First-principles data

At the PET-OMAD-S (machine-learned potential) level, monoclinic Mg5Sn2 (space group C2/m) shows a bulk modulus K of 43 GPa.

At the optB88-vdW level, rhombohedral WS2 (space group R-3m) (remark: doubtful: it includes the strain energy of another functional's geometry) shows a heat of formation of -0.70 eV atom⁻¹. In experiments on WS2 (P63/mmc), the formation enthalpy is -62 kcal/mol (298 K).

According to LDA, Ir7Sn (space group Fm-3m) has a mean density of states in a window of roughly ±0.2 eV centred on E_F of 0.828 states/eV per atom, a Voigt–Reuss–Hill shear modulus of 186.3 GPa, a Young's modulus E in the Hill approximation of 475.4 GPa, a stiffness matrix element C11 of 541.1 GPa, a stiffness matrix element C12 of 260.0 GPa and a stiffness matrix element C44 of 225.0 GPa.

According to PBEsol, tetragonal NpIr2Si2 (space group P4/nmm) (+0.75% [001] uniaxial strain) (remark: not the ground state) has a volume per atom of 16.4 A^3/atom.

According to PET-OMat-S (machine-learned potential), tetragonal Sc2PdRh (space group P4/mmm) has a heat of formation of -0.94 eV atom⁻¹.

At the LDA+SOC level, Rb2PdH6 (space group Fm-3m) shows a computed lowest direct band-gap energy E_dir of 3.151 eV.

According to MACE-MPA-0 (machine-learned potential), tetragonal Mg2GdCu (space group I4/mmm) has a Voigt–Reuss–Hill shear modulus of 14.14 GPa, a Young's modulus E in the Hill approximation of 38.62 GPa, a max. Γ phonon freq. (computed cell) of 234.8 cm⁻¹, a Hill-averaged Poisson ratio of 0.366, a longitudinal wave velocity of the polycrystalline aggregate of 3.580 km s⁻¹ and an isotropic aggregate V_S of 1.647 km s⁻¹.

At the GAM level, triclinic FeVP2O8F2 (space group P-1) shows a heat of formation of -1.97 eV atom⁻¹.

According to SevenNet-0 (machine-learned potential), cubic Lu3TiO (space group Pm-3m) has a Voigt–Reuss–Hill shear modulus of 40.58 GPa, a Young's modulus E in the Hill approximation of 103.6 GPa, a stiffness matrix element C11 of 155.5 GPa, a stiffness matrix element C12 of 38.21 GPa, a stiffness matrix element C44 of 31.60 GPa and a max. Γ phonon freq. (computed cell) of 348.8 cm⁻¹.

At the r2SCAN level, FeNi4In5 (space group P4/mmm) shows a mean density of states in a window of roughly ±0.2 eV centred on E_F of 0.499 states/eV per atom and a maximum atom-resolved spin moment of 2.724 Bohr magnetons.

At the MACE-MPA-0 (machine-learned potential) level, orthorhombic CdHg3MgSe5 (space group C2221) shows a bulk modulus K of 39 GPa.

According to EV93, Sr2As2O2S3 (space group C2/m) has a hole eff. mass (directional harmonic avg.) of 0.421 m₀.